Computed values

Sn2Pd4La [P42/mnm, #136]
functional: MACE-MPA-0 (machine-learned potential)
remark: without LO-TO splitting
highest zone-center phonon frequency: 190 cm-1

Nb10Ta [C2/m, #12]
functional: DFT-PBEsol
remark: without LO-TO splitting
highest zone-center phonon frequency: 215 cm-1

Ca3Sr2Ba4 [C2/m, #12]
functional: PET-OMat-S (machine-learned potential)
remark: without LO-TO splitting
highest zone-center phonon frequency: 121 cm-1

Ta2HfN [P4/nmm, #129]
functional: PET-OMAD-S (machine-learned potential)
remark: without LO-TO splitting
highest zone-center phonon frequency: 538 cm-1

NiCoFe [Pnma, #62]
functional: MEAM (force field)
remark: without LO-TO splitting
highest zone-center phonon frequency: 307 cm-1

AlGaPt2Sr [I-4m2, #119]
functional: DFT-PBEsol
remark: without LO-TO splitting
highest zone-center phonon frequency: 279 cm-1

Sb3Te2 [R-3m]
functional: DFT-PBEsol
remark: without LO-TO splitting
highest zone-center phonon frequency: 155 cm-1

Au3Sc [Pmmn, #59]
functional: WC
remark: without LO-TO splitting
highest zone-center phonon frequency: 218 cm-1

YLiI4 [P2/m, #10]
functional: rev-vdW-DF2
remark: without LO-TO splitting
highest zone-center phonon frequency: 234 cm-1

Ni4Pt2Co [R3m, #160]
functional: DFT-PBEsol
remark: without LO-TO splitting
highest zone-center phonon frequency: 290 cm-1

Pb2NaRbAs2 [P3m1, #156]
functional: MACE-MPA-0 (machine-learned potential)
remark: without LO-TO splitting
highest zone-center phonon frequency: 150 cm-1

InGeS3 [C2/m]
functional: MACE-MPA-0+D3(BJ) (machine-learned potential)
remark: without LO-TO splitting
highest zone-center phonon frequency: 369 cm-1

InTi4SbN2 [P-6m2, #187]
functional: MACE-MPA-0 (machine-learned potential)
remark: without LO-TO splitting
highest zone-center phonon frequency: 489 cm-1

PbCdSTe [R3m]
functional: DFT-PBEsol
remark: without LO-TO splitting
highest zone-center phonon frequency: 179 cm-1

Y4La [R-3m, #166]
functional: DFT-PBEsol
remark: without LO-TO splitting
highest zone-center phonon frequency: 134 cm-1

NiMn2Cr [P4/mmm, #123]
functional: PET-OMat-S (machine-learned potential)
remark: without LO-TO splitting
highest zone-center phonon frequency: 254 cm-1